{"formula": "wurtzite OZn", "sg": "P6_3mc", "case": "Pd_Zn defect, charge state +1, 3 unpaired electrons", "xc": "hybrid DFT (HSE06)", "on-site spring constant k_min of palladium in the most compliant direction [eV/Å²]": 11.6, "on-site IFC of Pd (intermediate axis) [eV/Å²]": 13.3, "on-site force constant of Pd along the stiffest direction [eV/Å²]": 13.3}